DFT results

wurtzite ZnO with Se on 2.08% of the anion sites, stress-free, Zn48O47Se cell, uniform polarization reversal through the layered hexagonal structure | DFT-PBEsol (remark: the same calculation in r2SCAN+rVV10 missed its lab check; real films switch at far lower fields) | intrinsic coercive field from the path's steepest slope (forward): 19.6 MV/cm | intrinsic coercive field from the path's steepest slope (backward): 19.7 MV/cm
wurtzite ZnO doped with Ti (4.17% of cation sites), charge-compensated by cation vacancies (4.17% of cation sites), stress-free, one quasi-random Zn44Ti2O48 cell, uniform polarization reversal through the layered hexagonal structure | DFT-r2SCAN (remark: the same calculation in r2SCAN+rVV10 missed its lab check; real films switch at far lower fields) | intrinsic coercive field from the path's steepest slope (forward): 11.9 MV/cm | intrinsic coercive field from the path's steepest slope (backward): 11.9 MV/cm
Pca2₁ Hf0.5Zr0.5O2 with Al on 6.25% and Ta on 6.25% of the cation sites, (001) film at 0% biaxial strain, one quasi-random Hf14Zr14Al2Ta2O64 cell, uniform polarization reversal through the tetragonal structure | DFT (LDA) (remark: the same calculation in r2SCAN+rVV10 missed its lab check; the tetragonal structure is distorted; real films switch at far lower fields) | intrinsic coercive field from the path's steepest slope (forward): 11.3 MV/cm | intrinsic coercive field from the path's steepest slope (backward): 12.3 MV/cm
polar orthorhombic (Pca21) ZrO2 with La on 6.25% of the cation sites and compensating vacancies on 1.56% of the O sites, (001) film at +2% biaxial strain, one quasi-random Zr30La2O63 cell, uniform polarization reversal with oxygen crossing the cation planes, through Pbcm | DFT-r2SCAN (remark: the same calculation in r2SCAN+rVV10 missed its lab check; real films switch at far lower fields) | intrinsic coercive field from the path's steepest slope (forward): 14.7 MV/cm | intrinsic coercive field from the path's steepest slope (backward): 14.6 MV/cm
Sr/Ti co-substituted wurtzite AlN with cation-site fractions of 8.33% Sr and 8.33% Ti, stress-free, one quasi-random Al40Sr4Ti4N48 cell, uniform polarization reversal through the layered hexagonal structure | DFT-PBEsol (remark: the same calculation in r2SCAN+rVV10 missed its lab check; real films switch at far lower fields) | intrinsic coercive field from the path's steepest slope (forward): 24.9 MV/cm | intrinsic coercive field from the path's steepest slope (backward): 24.2 MV/cm
polar orthorhombic HfO2 whose cation sites are 3.12% La and 3.12% Y, with 1.56% of the O sites vacant to compensate, stress-free, one quasi-random Hf30LaYO63 cell, uniform polarization reversal with oxygen crossing the cation planes, through Pbcm | DFT-r2SCAN (remark: the same calculation in r2SCAN+rVV10 missed its lab check; real films switch at far lower fields) | intrinsic coercive field from the path's steepest slope (forward): 18.8 MV/cm | intrinsic coercive field from the path's steepest slope (backward): 18.7 MV/cm
polar orthorhombic (Pca21) Hf0.25Zr0.75O2 with Y on 6.25% of the cation sites and compensating vacancies on 1.56% of the O sites, stress-free, one quasi-random Zr23Hf7Y2O63 cell, uniform polarization reversal through the tetragonal structure | DFT (LDA) (remark: the same calculation in r2SCAN+rVV10 missed its lab check; real films switch at far lower fields) | intrinsic coercive field from the path's steepest slope (forward): 7.9 MV/cm | intrinsic coercive field from the path's steepest slope (backward): 7.5 MV/cm
Pca2₁ ZrO2 with an uncompensated oxygen-vacancy concentration of 1.56% of the O sublattice, (001) film at +2% biaxial strain, Zr32O63 cell, uniform polarization reversal with the polar and spacer layers swapping roles | r2SCAN+rVV10 (remark: this method missed its lab check; the path passes a structure below both polar states; real films switch at far lower fields) | intrinsic coercive field from the path's steepest slope (forward): 25.0 MV/cm | intrinsic coercive field from the path's steepest slope (backward): 19.7 MV/cm
wz-Al0.75Sc0.25N with O impurities on 6.25% of anion lattice sites, compensated by vacancies on 2.08% of cation lattice sites, (0001) film at -3% biaxial strain, one quasi-random Al35Sc12N45O3 cell, uniform polarization reversal through the layered hexagonal structure | DFT (LDA) (remark: the same calculation in r2SCAN+rVV10 missed its lab check; real films switch at far lower fields) | intrinsic coercive field from the path's steepest slope (forward): 38.5 MV/cm | intrinsic coercive field from the path's steepest slope (backward): 38.4 MV/cm
Sr/Hf co-substituted wurtzite GaN with cation-site fractions of 25% Sr and 25% Hf, stress-free, one quasi-random Ga24Sr12Hf12N48 cell, uniform polarization reversal through the layered hexagonal structure | DFT (LDA) (remark: the same calculation in r2SCAN+rVV10 missed its lab check; real films switch at far lower fields) | intrinsic coercive field from the path's steepest slope (forward): 26.7 MV/cm | intrinsic coercive field from the path's steepest slope (backward): 19.6 MV/cm
HfO2 (polar orthorhombic Pca2₁) doped with Tm on 6.25% of the cation sublattice and charge-balanced by vacancies on 1.56% of O sites, stress-free, one quasi-random Hf30Tm2O63 cell, uniform polarization reversal with oxygen crossing the cation planes, through Pbcm | DFT-PBEsol (remark: the same calculation in r2SCAN+rVV10 missed its lab check; real films switch at far lower fields) | intrinsic coercive field from the path's steepest slope (forward): 19.0 MV/cm | intrinsic coercive field from the path's steepest slope (backward): 18.5 MV/cm
polar orthorhombic (Pca21) ZrO2 with Ce on 12.5% of the cation sites, (001) film at 0% biaxial strain, one quasi-random Zr28Ce4O64 cell, uniform polarization reversal with oxygen crossing the cation planes, through Pbcm | DFT (LDA) (remark: the same calculation in r2SCAN+rVV10 missed its lab check; real films switch at far lower fields) | intrinsic coercive field from the path's steepest slope (forward): 13.9 MV/cm | intrinsic coercive field from the path's steepest slope (backward): 13.6 MV/cm
Mg/Si co-substituted wurtzite AlN with cation-site fractions of 8.33% Mg and 8.33% Si, (0001) film at +3% biaxial strain, one quasi-random Al40Mg4Si4N48 cell, uniform polarization reversal through the layered hexagonal structure | DFT-r2SCAN (remark: the same calculation in r2SCAN+rVV10 missed its lab check; real films switch at far lower fields) | intrinsic coercive field from the path's steepest slope (forward): 25.2 MV/cm | intrinsic coercive field from the path's steepest slope (backward): 25.2 MV/cm
HfO2 (polar orthorhombic Pca2₁) doped with In on 6.25% of the cation sublattice and charge-balanced by vacancies on 1.56% of O sites, (001) film at -2% biaxial strain, one quasi-random Hf30In2O63 cell, uniform polarization reversal with the polar and spacer layers swapping roles | DFT-r2SCAN (remark: the same calculation in r2SCAN+rVV10 missed its lab check; real films switch at far lower fields) | intrinsic coercive field from the path's steepest slope (forward): 16.2 MV/cm | intrinsic coercive field from the path's steepest slope (backward): 15.0 MV/cm
polar orthorhombic (Pca21) ZrO2 with Ce on 6.25% of the cation sites, (111) film at +1% biaxial strain, one quasi-random Zr30Ce2O64 cell, uniform polarization reversal with the polar and spacer layers swapping roles | r2SCAN+rVV10 (remark: this method missed its lab check; real films switch at far lower fields) | intrinsic coercive field from the path's steepest slope (forward): 8.1 MV/cm | intrinsic coercive field from the path's steepest slope (backward): 8.1 MV/cm
polar orthorhombic (Pca21) Hf0.5Zr0.5O2, (011) film at -2% biaxial strain, one quasi-random Hf16Zr16O64 cell, uniform polarization reversal with the polar and spacer layers swapping roles | DFT (LDA) (remark: the same calculation in r2SCAN+rVV10 missed its lab check; real films switch at far lower fields) | intrinsic coercive field from the path's steepest slope (forward): 12.4 MV/cm | intrinsic coercive field from the path's steepest slope (backward): 12.4 MV/cm
Sr/Sn co-substituted wurtzite AlN with cation-site fractions of 12.5% Sr and 12.5% Sn, stress-free, one quasi-random Al36Sr6Sn6N48 cell, uniform polarization reversal through the layered hexagonal structure | r2SCAN+rVV10 (remark: this method missed its lab check; real films switch at far lower fields) | intrinsic coercive field from the path's steepest slope (forward): 41.2 MV/cm | intrinsic coercive field from the path's steepest slope (backward): 43.0 MV/cm
Mg/Ti co-substituted wurtzite GaN with cation-site fractions of 16.7% Mg and 16.7% Ti, (0001) film at +2% biaxial strain, one quasi-random Ga32Mg8Ti8N48 cell, uniform polarization reversal through the layered hexagonal structure | DFT-PBEsol (remark: the same calculation in r2SCAN+rVV10 missed its lab check; real films switch at far lower fields) | intrinsic coercive field from the path's steepest slope (forward): 19.9 MV/cm | intrinsic coercive field from the path's steepest slope (backward): 20.1 MV/cm
Hf0.75Zr0.25O2 (polar orthorhombic Pca2₁) doped with Al on 6.25% of the cation sublattice and charge-balanced by vacancies on 1.56% of O sites, stress-free, one quasi-random Hf23Zr7Al2O63 cell, uniform polarization reversal through the tetragonal structure | DFT (LDA) (remark: the same calculation in r2SCAN+rVV10 missed its lab check; the tetragonal structure is distorted; real films switch at far lower fields) | intrinsic coercive field from the path's steepest slope (forward): 11.0 MV/cm | intrinsic coercive field from the path's steepest slope (backward): 7.7 MV/cm
ZrO2 (Pca2₁), (011) film at +2% biaxial strain, uniform polarization reversal with the polar and spacer layers swapping roles | DFT-r2SCAN (remark: the same calculation in r2SCAN+rVV10 missed its lab check; real films switch at far lower fields) | intrinsic coercive field from the path's steepest slope (forward): 9.3 MV/cm | intrinsic coercive field from the path's steepest slope (backward): 9.1 MV/cm
polar orthorhombic HfO2 doped with 3.12% Sr (cation-site basis) with both compensating (1.56%) and uncompensated (3.12%) vacancies on the O sites, stress-free, one quasi-random Hf31SrO61 cell, uniform polarization reversal with the polar and spacer layers swapping roles | DFT-r2SCAN (remark: the same calculation in r2SCAN+rVV10 missed its lab check; real films switch at far lower fields) | intrinsic coercive field from the path's steepest slope (forward): 15.5 MV/cm | intrinsic coercive field from the path's steepest slope (backward): 10.5 MV/cm
polar orthorhombic (Pca21) HfO2 with Y on 6.25% of the cation sites and Ta on 6.25% of the cation sites, (001) film at +2% biaxial strain, one quasi-random Hf28Y2Ta2O64 cell, uniform polarization reversal with the polar and spacer layers swapping roles | DFT-PBEsol (remark: the same calculation in r2SCAN+rVV10 missed its lab check; real films switch at far lower fields) | intrinsic coercive field from the path's steepest slope (forward): 23.2 MV/cm | intrinsic coercive field from the path's steepest slope (backward): 26.7 MV/cm
HfO2 (polar orthorhombic Pca2₁) doped with Sc on 12.5% of the cation sublattice and charge-balanced by vacancies on 3.12% of O sites, (111) film at 0% biaxial strain, one quasi-random Hf28Sc4O62 cell, uniform polarization reversal with oxygen crossing the cation planes, through Pbcm | DFT (LDA) (remark: the same calculation in r2SCAN+rVV10 missed its lab check; real films switch at far lower fields) | intrinsic coercive field from the path's steepest slope (forward): 16.4 MV/cm | intrinsic coercive field from the path's steepest slope (backward): 17.1 MV/cm
Ca/Hf co-substituted wurtzite AlN with cation-site fractions of 16.7% Ca and 16.7% Hf, (0001) film at 0% biaxial strain, one quasi-random Al32Ca8Hf8N48 cell, uniform polarization reversal through the layered hexagonal structure | DFT-PBEsol (remark: the same calculation in r2SCAN+rVV10 missed its lab check; real films switch at far lower fields) | intrinsic coercive field from the path's steepest slope (forward): 24.8 MV/cm | intrinsic coercive field from the path's steepest slope (backward): 25.0 MV/cm